DFT results

| compound | space group | functional | remark | calculated band gap [eV] | lab value |
|---|---|---|---|---|---|
| BaZn₂Ti₂O₇ | Imm2 | r2SCAN meta-GGA | - | 2.82 | - |
| Y2Ir3Ga9 | Cmcm | r2SCAN meta-GGA | - | 0.00 | - |
| MnSnVSe₃ | Cmcm | HSE06 hybrid DFT | - | 0.00 | - |
| SiO2 | P-1 | HSE06 hybrid DFT | - | 7.67 | SiO2 (amorphous, fused silica): band gap 8.9 eV |
| HgInCl | I4/mmm | HSE06 hybrid DFT | - | 0.00 | - |
| Ag₃NpSe₄ | C2/m | HSE06 hybrid DFT | - | 0.00 | - |
| TiVMnFe | P4mm | r2SCAN meta-GGA | - | 0.00 | - |
| Rb₂NaNbTe₄ | I-42m | HSE06 hybrid DFT | - | 1.56 | - |
| RbLiPdCl₆ | P312 | HSE06 hybrid DFT | - | 2.82 | - |
| C₁₀H₉BrO₅ | P-1 | HSE06 hybrid DFT | - | 3.67 | - |
| BiAl₂SbO₈ | Cmmm | HSE06 hybrid DFT | - | 2.18 | - |
| CaMg₆NiO₈ | P4/mmm | HSE06 hybrid DFT | - | 5.05 | - |
| Rb₂CuCrS₄ | Fddd | r²SCAN+rVV10 | - | 0.00 | - |
| Ba₂SnS₄ | Ama2 | HSE06 hybrid DFT | - | 3.56 | - |
| SbF₅ | C2/c | HSE06 hybrid DFT | - | 6.33 | - |
| K₃LaPu₂S₆ | C2/m | HSE06 hybrid DFT | - | 2.14 | - |
| C₁₂H₈Cl₂N₂O₅ | P-1 | r²SCAN+rVV10 | - | 1.60 | - |
| Ga₄Se₃S | P6₃mc | HSE06 hybrid DFT | - | 1.98 | - |
| Ba₃CaRuO₆ | R-3c | HSE06 hybrid DFT | - | 1.83 | - |
| CuSO₄ | Pban | HSE06 hybrid DFT | - | 3.34 | - |
| Cs4MnAs2S8 | P-1 | HSE06 hybrid DFT | - | 2.90 | - |
| Mn₃Sb(PO₄)₄ | Pm | HSE06 hybrid DFT | - | 1.25 | - |
| HgZnPdF₆ | P-31c | HSE06 hybrid DFT | - | 3.17 | - |
| TlCdCo₂Br₈ | P-1 | HSE06 hybrid DFT | - | 0.46 | - |
| ZnMnZrS4 | Imma | HSE06 hybrid DFT | - | 0.40 | - |
| Ag₂TeO₅ | Cc | HSE06 hybrid DFT | - | 1.29 | - |
| RaGa₂SiS₆ | P1 | HSE06 hybrid DFT | - | 3.99 | - |
| CsK₅Ru₂O₉ | Pnma | r2SCAN meta-GGA | - | 0.73 | - |
| NaPrS2 | R-3m | HSE06 hybrid DFT | 4f levels left out | 3.04 | - |
| MoRhP₂ | P6₃/mmc | r2SCAN meta-GGA | - | 0.00 | - |
| EuScSi₂O₇ | C2 | HSE06 hybrid DFT | - | 3.45 | - |
| CsAuGa₂ | Cmcm | r2SCAN meta-GGA | - | 0.00 | - |